Computed values

At the GGA-PBEsol level, a (10-10) slab of GaZnNi2Sc4 (R-3m) (6.6 Å thin film) shows a surface energy of 1.59 J/m2. At the MS1 level, a (110) slab of ZnMn2Zr3 (P4/mmm) (9.0 Å thin film) (remark: doubtful: it includes the strain energy of another functional's geometry) shows a surface energy of 1.95 J/m2.